First-principles data

HSE06 run on (112̄0) F₆LiRbRu surface (P312, trigonal), 10.6 Å film finished: maximum atom-resolved spin moment = 2.145 μB
SOGGA run on CuGaMnS₃ (P1, triclinic) finished: maximum atom-resolved spin moment = 3.969 μB
rVV10 run on CuAuF5 (C2/c), Cr substituting for Cu, 1 in 4 (remark: doubtful: differences from other cells or methods may come from unequal k-meshes, smearings or other settings) finished: maximum atom-resolved spin moment = 2.385 μB
r2SCAN run on (101) IrLi₄O₄ surface (I4/m, tetragonal), 9.8 Å film (remark: not the ground state; doubtful: two programs disagree under PBEsol) finished: maximum atom-resolved spin moment = 1.469 μB
PBEsol run on (112̄0) F₆RuTl surface (R3̄m, rhombohedral), 3.8 Å film finished: maximum atom-resolved spin moment = 2.076 μB
HSE06 run on Mn4AlC2As (P-6m2) finished: maximum atom-resolved spin moment = 2.845 μB
HSE06 run on (100) MnSe₄SiTl₂ surface (I4̄2m, tetragonal), 7.9 Å film (remark: not the ground state) finished: maximum atom-resolved spin moment = 4.555 μB
PBEsol run on Rb2MnHgCl6 (R-3), (11-20) surface, 10.9 Å film (remark: not the ground state) finished: maximum atom-resolved spin moment = 4.282 μB